Q: What does HSE06 give for Na2LiRhCl6 (space group #146)?
A: The a is 6.475 Å, the length of lattice vector c is 20.04 Å, the mass density is 2.523 g/cm³ and the mean NN distance is 2.455 Å.

Q: What does r2SCAN give for RbNaCdSe2 (space group I-4m2)?
A: The a is 4.504 Å, the length of lattice vector c is 14.48 Å, the mass density is 4.282 g/cm³ and the mean NN distance is 2.962 Å.

Q: What does r2SCAN give for Ag2HgGeS3Te (space group #8) (biaxial ε_∥ = +3%, (001) plane)?
A: The a is 8.592 Å, the b is 8.284 Å, the length of lattice vector c is 7.067 Å, the mass density is 5.817 g/cm³, the mean NN distance is 2.411 Å and the shortest bond length from Hg to its first coordination sphere is 2.634 Å.

Q: What does r2SCAN give for ScPtCo2 (space group #123) (under 10 GPa)?
A: The a is 3.661 Å, the length of lattice vector c is 3.991 Å, the mass density is 11.11 g/cm³, the mean NN distance is 2.589 Å and the avg. NN distance at the Co site (12 neighbors) is 2.668 Å.